Crystal & Symmetry & System & Functional & Remark & Result \\
\hline
InGaZnO₄ (IGZO) & P2/m & Ga vacancy next to Al at the Ga position, Ga and Zn ordered in rows, charge -3, C1 symmetry, local vibrational mode: the highest of 2 found about its light atoms, mainly a stretch of O-Al & RPBE at r2SCAN's lattice & its lab check passed, but had no case like this & harmonic wavenumber 797 cm-1 \\
clean 2×1-reconstructed Si(001) surface & - & band of the rock of GeH3 bonded to Si (mixed with the motion of the slab's own bonds; 2 modes per cell) at the reacting site after the step GeH4(g) → GeH3* + H* (at the two atoms of one dimer (bare Si and bare Sn)), lateral cell size 2.4 nm² & PBEsol & the product may have lower forms & harmonic wavenumber (intensity-weighted mean) 453 cm-1 \\
bare Ru(0001) & - & band of the Ru-F stretch of F bonded to Ru and W (mixed with the skeletal bend at W bonded to five F and three Ru; one mode per cell) at the reacting site before the step WF5* → WF4* + F* (earlier: WF6 dissociates at its bond to F), 1.0 nm² cell & rev-vdW-DF2 & such values missed their lab check in r2SCAN+rVV10 & harmonic wavenumber 306 cm-1 \\
alpha-cristobalite SiO₂ (101) surface carrying 4.9 × 10¹⁴ single silanols/cm² & - & band of the skeletal bend at C bonded to three C and Hf (mixed with the skeletal bend at CH bonded to two C and Hf; 2 modes per cell) at the reacting site after the step O-H* + Hf(MeCp)2Me(OMe) → O-Hf(MeCp)2Me* + MeOH, lateral cell size 1.6 nm² & r2SCAN+rVV10 & such values missed their lab check in r2SCAN+rVV10; the product may have lower forms & harmonic wavenumber (intensity-weighted mean) 631 cm-1; harmonic wavenumber with D in place of H 556 cm-1 \\
zinc-blende gallium(III) arsenide & - & O at the As position next to O at the As position, charge +2, C2v symmetry, local vibrational mode: the 4th highest of 6, shared by the defect's O and O & r²SCAN & - & harmonic wavenumber 385 cm-1; harmonic wavenumber (¹⁸O in place of ¹⁶O at both of the defect's O) 364 cm-1 \\
cubic yttrium(III) oxide & - & Ca at the Y position next to Al at the Y position, charge -1, C1 symmetry, further mode above the host's phonon bands: the 2nd highest of 2, largest on an O with 3 Y as neighbours & r²SCAN & - & harmonic wavenumber 636 cm-1 \\
bare Ir(111) & - & band of the skeletal bend at CH bonded to two C and Ir (mixed with the rock of CH3 bonded to Pt; skeletal bend at Pt bonded to four C and three Ir; the higher in wavenumber of 2 such; one mode per cell) at the reacting site after the step Pt(MeCp)Me3 → Pt(MeCp)Me2* + Me*, 1.0 nm² cell & rev-vdW-DF2 & such values missed their lab check in r2SCAN+rVV10; other bonds also changed, which the equation doesn't show; the product may have lower forms & harmonic wavenumber 776 cm-1 \\
hexagonal lanthanum(III) oxide & - & Zr at the La position next to Si at the La position, charge +2, C1 but nearly Cs symmetry, further mode above the host's phonon bands: the only one, largest on an O with 1 Zr, 3 La and 3 O as neighbours & r²SCAN & - & harmonic wavenumber 586 cm-1 \\
AlN(101̄0) with 1 ML NH₂ atop surface Al and 1 ML H atop surface N (one per site) & - & gain peak (mostly the symmetric N-H stretch of hydrogen-bonded NH2 bonded to Al) in the infrared difference spectrum (after less before, reacting groups only, field normal to the surface, 20 cm-1 line width) of the step N-H* + N-Hf(NH2)3* → (N)2Hf(NH2)2* + NH3 (earlier: HfCl4 binds at N-H and loses Cl as HCl, then NH3 replaces the grafted group's Cl with NH2, releasing HCl (three times)), lateral cell size 0.9 nm² & r2SCAN+rVV10 & the product may have lower forms & harmonic wavenumber 3441 cm-1 \\
clean (0001) surface of cobalt & - & band of the bend of CH bonded to two C and Co (mixed with the bend of CH bonded to two C; the 2nd highest in wavenumber of 3 such; 2 modes per cell) at the reacting site after the step aniline → NHPh* + H* (aniline dissociates at a bond to H), lateral cell size 0.8 nm² & rev-vdW-DF2 & such values missed their lab check in r2SCAN+rVV10; the product may have lower forms & harmonic wavenumber (intensity-weighted mean) 1085 cm-1 \\
amorphous HfO2 with 6.7 OH per nm² & - & band of the bend of OH bonded to two Hf (the highest in wavenumber of 5 such; one mode per cell) at the reacting site after the step O-H* + O-HfCl3* → (O)2HfCl2* + HCl (earlier: HfCl4 binds at O-H and loses Cl as HCl), 1.2 nm² cell & rev-vdW-DF2 & such values missed their lab check in r2SCAN+rVV10; one small patch, and a learned potential made the glass; the product may have lower forms & harmonic wavenumber 928 cm-1 \\
β-Si₃N₄(0001) with NH₂ and NH coverages of 6.0 and 6.0 nm⁻² & - & band of the scissor of NH2 bonded to Si (one mode per cell) at the reacting site before the step N-H* + B2H6 → N-B2H5* + H2, lateral cell size 1.5 nm² & r2SCAN+rVV10 & such values missed their lab check in r2SCAN+rVV10 & harmonic wavenumber 1528 cm-1; harmonic wavenumber with D in place of H 1146 cm-1 \\
4H-SiC & P63mc & Mg on Si's site next to S on C's site, 4H polytype, charge 0, C3v symmetry, local vibrational mode: the highest of 3, mostly of atoms other than the defect's Mg, 2-fold degenerate & HSE06 at r2SCAN's lattice & may lie within the host's longitudinal optical band & harmonic wavenumber 984 cm-1 \\
clean (111) surface of rhodium & - & band of the up-and-down vibration of H bonded to three Rh (one mode per cell) at the reacting site after the step N2H4 → NHNH2* + H* (N2H4 dissociates at a bond to H), lateral cell size 1.0 nm² & PBEsol & such values missed their lab check in r2SCAN+rVV10; the product may have lower forms & harmonic wavenumber 1118 cm-1 \\
otherwise hydrogen-passivated Si₀.₂₅Ge₀.₇₅(001)-2×1 surface & - & band of the rock of BH2 bonded to two Si (mixed with the twist of BH2 bonded to two Si; one mode per cell) at the reacting site after the step B2H6(g) → BH3* + BH3(g) (at the two atoms of one dimer (bare Si and bare Si)), lateral cell size 2.5 nm² & r2SCAN+rVV10 & the product may have lower forms & harmonic wavenumber 579 cm-1; harmonic wavenumber with D in place of H 470 cm-1 \\
cubic diamond (carbon) & - & H interstitial next to substitutional Mg, charge 0, Cs symmetry, local vibrational mode: the highest of 2, mainly a stretch of C-H & r²SCAN & may depend on the cell's size and k-points; rough, as the stretch pulls hard on its neighbours & harmonic wavenumber 3685 cm-1; harmonic wavenumber (D in place of the defect's H) 2680 cm-1; harmonic wavenumber (¹³C in place of ¹²C at a C 1.04 Å from the defect's H) 3678 cm-1 \\